{"compound": "OH-terminated α-cristobalite SiO₂(101) with 4.9 single Si-OH groups per nm²", "system": "band of the O-H stretch of OH bonded to Hf and Si (one mode per cell) at the reacting site after the step Hf-O-H* + ZnEt2 → Hf-O-ZnEt* + C2H6 (earlier: HfCl4 binds at O-H and loses Cl as HCl, then H2O replaces the grafted group's Cl with OH, releasing HCl (three times)), supercell cross-section 1.6 nm²", "method": "DFT (PBEsol)", "remark": "not checked against measurements; another conformer than in r2SCAN+rVV10; the product may have lower forms", "infrared band strength per cell for out-of-plane polarisation [km/mol]": 24}